Simulation summary

Q: What does PBEsol give for NiVO₄(001) surface in C2/m (6.0 Å thick film)?
A: The work function φ is 6.49 eV.

Q: What does PBEsol give for VCr₂Mn(110) surface in F-43m (10.0 Å thick film) (remark: doubtful)?
A: The work function φ is 4.92 eV.

Task: estimate the PBEsol+D3 result for the point defect S_P (site 2 of 4) in a sheet of SiP₂ (silicon diphosphide) (1/32 substitution) (remark: doubtful).
Answer: work function φ 4.33 eV

Task: estimate the PBEsol result for Ti₆ZnTe₂(10-10) surface in P-62m (12.2 Å thick film).
Answer: work function φ 3.70 eV

Q: What does HISS give for the point defect As_S (site 4 of 4) in a sheet of WMo₄S₄Se₆ (12.5% As doping) (remark: doubtful: the k-mesh, or the interpolation on it, may be too coarse)?
A: The work function φ is 6.16 eV.

Task: estimate the LDA result for TiNb₂Mo₃(010) surface in Cmm2 (9.0 Å thick film).
Answer: work function φ 4.31 eV

Task: estimate the HSE06 result for Ti₂Nb₃Ru₅(100) surface in C2/m (19.4 Å thick film).
Answer: work function φ 3.90 eV

Task: estimate the r2SCAN result for the (100) surface of Ba2GaSnAs in P21/m (7.5 Å film).
Answer: work function φ 2.91 eV